Computed values

At the r2SCAN+rVV10 level, BaCuP [Cmcm, #63] shows an EFG tensor eigenvalue Vzz for Ba of 8.02 ×10²¹ V/m², an asymmetry parameter η of the Ba EFG tensor of 0.28, a magnitude of CQ(Ba) of 45.8 MHz, a highest nuclear quadrupole resonance frequency of barium of 23.2 MHz, an EFG tensor eigenvalue Vzz for Cu of -9.74 ×10²¹ V/m² and an asymmetry parameter η of the Cu EFG tensor of 0.32.

At the r2SCAN level, Sc11Pd4Au9 [Cmmm] shows an EFG tensor eigenvalue Vzz for Pd of 9.20 ×10²¹ V/m², an asymmetry parameter η of the Pd EFG tensor of 0.34, a magnitude of CQ(Pd) of 147 MHz and a highest nuclear quadrupole resonance frequency of palladium of 43.1 MHz.

At the r2SCAN level, Sr2La3NpN6 [C2/m, #12] shows an EFG tensor eigenvalue Vzz for Sr of 3.24 ×10²¹ V/m², an asymmetry parameter η of the Sr EFG tensor of 0.66, a magnitude of CQ(Sr) of 23.9 MHz and a highest nuclear quadrupole resonance frequency of strontium of 3.84 MHz.

According to r2SCAN+rVV10, Sr2SbCl [I41/amd, #141] has an EFG tensor eigenvalue Vzz for Sr of -9.75 ×10²¹ V/m², an asymmetry parameter η of the Sr EFG tensor of 0.77, a magnitude of CQ(Sr) of 71.9 MHz, a highest nuclear quadrupole resonance frequency of strontium of 11.4 MHz, an EFG tensor eigenvalue Vzz for Sb of -2.21 ×10²¹ V/m² and an asymmetry parameter η of the Sb EFG tensor of 0.00.

According to r2SCAN+rVV10, K3Y2CrSe6 [C2/m] has an EFG tensor eigenvalue Vzz for Y of 2.24 ×10²¹ V/m², an asymmetry parameter η of the Y EFG tensor of 0.01, an EFG tensor eigenvalue Vzz for Cr of -0.40 ×10²¹ V/m², an asymmetry parameter η of the Cr EFG tensor of 0.23, a magnitude of CQ(Cr) of 1.45 MHz and a highest nuclear quadrupole resonance frequency of chromium of 0.733 MHz.

According to r2SCAN, Pb2(SO4)F2 [C2/c, #15] has an EFG tensor eigenvalue Vzz for Pb of 4.32 ×10²¹ V/m², an asymmetry parameter η of the Pb EFG tensor of 0.61, an EFG tensor eigenvalue Vzz for S of 1.12 ×10²¹ V/m², an asymmetry parameter η of the S EFG tensor of 0.82, a magnitude of CQ(S) of 1.87 MHz and a highest nuclear quadrupole resonance frequency of sulfur of 1.04 MHz.

At the r2SCAN level, TaGe2 [P4/nmm, #129] shows an EFG tensor eigenvalue Vzz for Ta of -11.3 ×10²¹ V/m², an asymmetry parameter η of the Ta EFG tensor of 0.00, a magnitude of CQ(Ta) of 868 MHz and a highest nuclear quadrupole resonance frequency of tantalum of 186 MHz.

According to r2SCAN+rVV10, Na2LaBiSe4 [P2/m, #10] has an EFG tensor eigenvalue Vzz for La of 2.69 ×10²¹ V/m², an asymmetry parameter η of the La EFG tensor of 0.09, a magnitude of CQ(La) of 13.4 MHz, a highest nuclear quadrupole resonance frequency of lanthanum of 2.87 MHz, an EFG tensor eigenvalue Vzz for Bi of 2.89 ×10²¹ V/m² and an asymmetry parameter η of the Bi EFG tensor of 0.61.

At the r2SCAN level, La3Al5S12 [Ia-3d] shows an EFG tensor eigenvalue Vzz for La of -5.29 ×10²¹ V/m², an asymmetry parameter η of the La EFG tensor of 0.04, a magnitude of CQ(La) of 26.4 MHz, a highest nuclear quadrupole resonance frequency of lanthanum of 5.65 MHz, an EFG tensor eigenvalue Vzz for S of 6.27 ×10²¹ V/m² and an asymmetry parameter η of the S EFG tensor of 0.63.

According to r2SCAN, CaPd3In6 [P21/m] has an EFG tensor eigenvalue Vzz for Ca of 2.15 ×10²¹ V/m², an asymmetry parameter η of the Ca EFG tensor of 0.20, a magnitude of CQ(Ca) of 2.12 MHz and a highest nuclear quadrupole resonance frequency of calcium of 0.453 MHz.

At the r2SCAN level, Sr2Pd4SnAs3 [P-4m2] shows an EFG tensor eigenvalue Vzz for Sr of -1.64 ×10²¹ V/m², an asymmetry parameter η of the Sr EFG tensor of 0.89, a magnitude of CQ(Sr) of 12.1 MHz, a highest nuclear quadrupole resonance frequency of strontium of 1.89 MHz, an EFG tensor eigenvalue Vzz for Sn of -19.7 ×10²¹ V/m² and an asymmetry parameter η of the Sn EFG tensor of 0.00.

At the r2SCAN+rVV10 level, Zn2SnCl6 [C2/c, #15] shows an EFG tensor eigenvalue Vzz for Zn of 0.70 ×10²¹ V/m², an asymmetry parameter η of the Zn EFG tensor of 0.68, a magnitude of CQ(Zn) of 2.07 MHz, a highest nuclear quadrupole resonance frequency of zinc of 0.578 MHz, an EFG tensor eigenvalue Vzz for Sn of -6.94 ×10²¹ V/m² and an asymmetry parameter η of the Sn EFG tensor of 0.54.

According to r2SCAN, Mg3Au6In [P21/m, #11] has an EFG tensor eigenvalue Vzz for In of -4.98 ×10²¹ V/m², an asymmetry parameter η of the In EFG tensor of 0.48, a magnitude of CQ(In) of 92.9 MHz and a highest nuclear quadrupole resonance frequency of indium of 15.2 MHz.

According to r2SCAN, Y2Ru3Pd [R-3m, #166] has an EFG tensor eigenvalue Vzz for Pd of -10.6 ×10²¹ V/m², an asymmetry parameter η of the Pd EFG tensor of 0.00, a magnitude of CQ(Pd) of 169 MHz and a highest nuclear quadrupole resonance frequency of palladium of 50.6 MHz.

At the r2SCAN level, BaPdInSn2 [I4mm, #107] shows an EFG tensor eigenvalue Vzz for Ba of 2.20 ×10²¹ V/m², an asymmetry parameter η of the Ba EFG tensor of 0.00, a magnitude of CQ(Ba) of 12.5 MHz, a highest nuclear quadrupole resonance frequency of barium of 6.27 MHz, an EFG tensor eigenvalue Vzz for Pd of -1.04 ×10²¹ V/m² and an asymmetry parameter η of the Pd EFG tensor of 0.00.

According to r2SCAN, Sc4SeS5 [C2/m, #12] has an EFG tensor eigenvalue Vzz for Se of -5.53 ×10²¹ V/m² and an asymmetry parameter η of the Se EFG tensor of 0.83.

According to r2SCAN, Ba3Pt7In2 [R-3m, #166] has an EFG tensor eigenvalue Vzz for In of -14.7 ×10²¹ V/m², an asymmetry parameter η of the In EFG tensor of 0.00, a magnitude of CQ(In) of 274 MHz and a highest nuclear quadrupole resonance frequency of indium of 45.6 MHz.

At the r2SCAN level, Hf3Pd2AuAl3 [P-62m, #189] shows an EFG tensor eigenvalue Vzz for Hf of -17.8 ×10²¹ V/m², an asymmetry parameter η of the Hf EFG tensor of 0.86, a magnitude of CQ(Hf) of 1452 MHz, a highest nuclear quadrupole resonance frequency of hafnium of 286 MHz, an EFG tensor eigenvalue Vzz for Pd of 1.32 ×10²¹ V/m² and an asymmetry parameter η of the Pd EFG tensor of 0.00.

At the r2SCAN level, In8GaBi2 [C2/m, #12] shows an EFG tensor eigenvalue Vzz for Ga of 7.21 ×10²¹ V/m², an asymmetry parameter η of the Ga EFG tensor of 0.05, a magnitude of CQ(Ga) of 29.8 MHz, a highest nuclear quadrupole resonance frequency of gallium of 14.9 MHz, an EFG tensor eigenvalue Vzz for Bi of -14.5 ×10²¹ V/m² and an asymmetry parameter η of the Bi EFG tensor of 0.96.

According to r2SCAN, SrAg2InS4 [I-42m, #121] has an EFG tensor eigenvalue Vzz for In of -2.00 ×10²¹ V/m², an asymmetry parameter η of the In EFG tensor of 0.00, a magnitude of CQ(In) of 37.4 MHz, a highest nuclear quadrupole resonance frequency of indium of 6.24 MHz, an EFG tensor eigenvalue Vzz for S of -10.8 ×10²¹ V/m² and an asymmetry parameter η of the S EFG tensor of 0.24.

At the r2SCAN+U level, Na3MnCr3O8 [R-3m] shows an EFG tensor eigenvalue Vzz for Na of -1.35 ×10²¹ V/m², an asymmetry parameter η of the Na EFG tensor of 0.29, a magnitude of CQ(Na) of 3.39 MHz, a highest nuclear quadrupole resonance frequency of sodium of 1.72 MHz, an EFG tensor eigenvalue Vzz for Mn of 1.34 ×10²¹ V/m² and an asymmetry parameter η of the Mn EFG tensor of 0.15.

According to r2SCAN, La2MgZn3Ge4 [P-4m2] has an EFG tensor eigenvalue Vzz for La of 3.22 ×10²¹ V/m², an asymmetry parameter η of the La EFG tensor of 0.24, a magnitude of CQ(La) of 16.0 MHz, a highest nuclear quadrupole resonance frequency of lanthanum of 3.41 MHz, an EFG tensor eigenvalue Vzz for Mg of -0.72 ×10²¹ V/m² and an asymmetry parameter η of the Mg EFG tensor of 0.00.

According to r2SCAN+rVV10, AgInTiTe3 [P21/m] has an EFG tensor eigenvalue Vzz for Ti of -1.98 ×10²¹ V/m², an asymmetry parameter η of the Ti EFG tensor of 0.07, a magnitude of CQ(Ti) of 11.8 MHz and a highest nuclear quadrupole resonance frequency of titanium of 2.53 MHz.

At the r2SCAN level, Y2RuAl4Ge2 [I4/mmm] shows an EFG tensor eigenvalue Vzz for Y of -0.01 ×10²¹ V/m², an EFG tensor eigenvalue Vzz for Al of 3.93 ×10²¹ V/m², an asymmetry parameter η of the Al EFG tensor of 0.96, a magnitude of CQ(Al) of 13.9 MHz, a highest nuclear quadrupole resonance frequency of aluminum of 3.72 MHz and an EFG tensor eigenvalue Vzz for Ge of 0.31 ×10²¹ V/m².

At the r2SCAN level, Ni8AlSi2 [Immm, #71] shows an EFG tensor eigenvalue Vzz for Al of -0.16 ×10²¹ V/m², an asymmetry parameter η of the Al EFG tensor of 0.49, a magnitude of CQ(Al) of 0.576 MHz, a highest nuclear quadrupole resonance frequency of aluminum of 0.166 MHz, an EFG tensor eigenvalue Vzz for Si of -1.23 ×10²¹ V/m² and an asymmetry parameter η of the Si EFG tensor of 0.74.

At the r2SCAN+rVV10 level, Li3Sr2Br7 [Cmc21, #36] shows an EFG tensor eigenvalue Vzz for Sr of 4.52 ×10²¹ V/m², an asymmetry parameter η of the Sr EFG tensor of 0.65, a magnitude of CQ(Sr) of 33.3 MHz and a highest nuclear quadrupole resonance frequency of strontium of 5.36 MHz.

According to r2SCAN, La6CuIn3 [Pnnm, #58] has an EFG tensor eigenvalue Vzz for Cu of 13.0 ×10²¹ V/m², an asymmetry parameter η of the Cu EFG tensor of 0.01, a magnitude of CQ(Cu) of 69.4 MHz and a highest nuclear quadrupole resonance frequency of copper of 34.7 MHz.

At the r2SCAN+rVV10 level, Sn6Te3Se2S [C2/m, #12] shows an EFG tensor eigenvalue Vzz for Se of -5.04 ×10²¹ V/m², an asymmetry parameter η of the Se EFG tensor of 0.01, an EFG tensor eigenvalue Vzz for S of -1.49 ×10²¹ V/m², an asymmetry parameter η of the S EFG tensor of 0.07, a magnitude of CQ(S) of 2.51 MHz and a highest nuclear quadrupole resonance frequency of sulfur of 1.25 MHz.

At the r2SCAN+U level, CoGaTeO6 [C2/c, #15] shows an EFG tensor eigenvalue Vzz for Co of 20.7 ×10²¹ V/m², an asymmetry parameter η of the Co EFG tensor of 0.06, a magnitude of CQ(Co) of 210 MHz, a highest nuclear quadrupole resonance frequency of cobalt of 45.0 MHz, an EFG tensor eigenvalue Vzz for Ga of 2.34 ×10²¹ V/m² and an asymmetry parameter η of the Ga EFG tensor of 0.13.

At the r2SCAN level, Ca2RhPdSn4 [Amm2, #38] shows an EFG tensor eigenvalue Vzz for Rh of -3.76 ×10²¹ V/m², an asymmetry parameter η of the Rh EFG tensor of 0.70, an EFG tensor eigenvalue Vzz for Pd of -2.36 ×10²¹ V/m², an asymmetry parameter η of the Pd EFG tensor of 0.63, a magnitude of CQ(Pd) of 37.6 MHz and a highest nuclear quadrupole resonance frequency of palladium of 10.6 MHz.

According to r2SCAN+rVV10, Cs3AuBrF [P21/m, #11] has an EFG tensor eigenvalue Vzz for Br of 1.64 ×10²¹ V/m², an asymmetry parameter η of the Br EFG tensor of 0.32, a magnitude of CQ(Br) of 12.3 MHz, a highest nuclear quadrupole resonance frequency of bromine of 6.24 MHz, an EFG tensor eigenvalue Vzz for F of -0.29 ×10²¹ V/m² and an asymmetry parameter η of the F EFG tensor of 0.81.

At the r2SCAN level, Y4RuCu2Zn [R-3m] shows an EFG tensor eigenvalue Vzz for Ru of 2.15 ×10²¹ V/m², an asymmetry parameter η of the Ru EFG tensor of 0.00, a magnitude of CQ(Ru) of 23.9 MHz, a highest nuclear quadrupole resonance frequency of ruthenium of 7.17 MHz, an EFG tensor eigenvalue Vzz for Cu of -0.24 ×10²¹ V/m² and an asymmetry parameter η of the Cu EFG tensor of 0.00.